Calculated properties

We ran DFT-PBE on the HfZr (10-10) surface in R-3m (4.5 Å film) and found that its surface energy is 1.8 J/m2.
When the VMnC (1 0 0) surface in I-4m2 (7.9 Å film) is calculated with DFT-PBEsol (remark: doubtful), the surface energy is 2.3 J/m2.
We ran DFT-PBE on the (111) surface of antifluorite Be2B in Fm-3m (15.8 Å film) and found that its surface energy is 1.9 J/m2.
When the AlGaP2 (0 0 1) surface in Pmmn (21.6 Å film) is calculated with PET-OMAD-S (machine-learned potential), the surface energy is 0.8 J/m2.
When the AgFeAs (0 0 1) surface in P4/nmm (6.0 Å film) is calculated with MACE-MPA-0 (machine-learned potential), the surface energy is 0.6 J/m2.
When the (001) surface of rock-salt TiN in Fm-3m (6.3 Å film) is calculated with LDA (VWN) (remark: doubtful: it includes the strain energy of another functional's geometry), the surface energy is 1.7 J/m2.
We ran r²SCAN+D3(BJ) on the chalcopyrite CuAlS2 (1 1 0) surface (3.8 Å film) (remark: doubtful: it includes the strain energy of another functional's geometry) and found that its surface energy is 0.7 J/m2.
When the NiPdGe2 (1 0 0) surface in Pmn2_1 (7.1 Å film) is calculated with DFT-PBE, the surface energy is 1.2 J/m2.
We ran PET-OMat-S (machine-learned potential) on the NaFeF3 (1 1 0) surface in Cmcm (6.0 Å film) and found that its surface energy is 0.5 J/m2.
When the W2GeSi3 (0 0 1) surface in Imma (4.0 Å film) is calculated with DFT-PBE, the surface energy is 2.0 J/m2.
We ran DFT-PBEsol on the PtPdNi2Si2 (11-20) surface in P3m1 (5.8 Å film) (remark: doubtful: it includes the strain energy of another functional's geometry) and found that its surface energy is 1.9 J/m2.
We ran DFT-PBEsol on the FeAlF5 (1 0 0) surface in Immm (3.6 Å film) and found that its surface energy is 0.5 J/m2.
When the ScInN2 (0 0 1) surface in I4_1/amd (6.8 Å film) is calculated with DFT (LDA) (remark: doubtful: it includes the strain energy of another functional's geometry), the surface energy is 1.3 J/m2.
When the LiSbSe2 (0 1 0) surface in Cm (8.4 Å film) is calculated with DFT (LDA), the surface energy is 0.3 J/m2.
When the B-phase VO2 (0 0 1) surface (18.5 Å film) is calculated with revPBE (remark: doubtful: it includes the strain energy of another functional's geometry), the surface energy is 0.3 J/m2.
We ran SevenNet-0 (machine-learned potential) on the (11-20) surface of CoNiSi4 in R-3m (7.5 Å film) and found that its surface energy is 1.0 J/m2.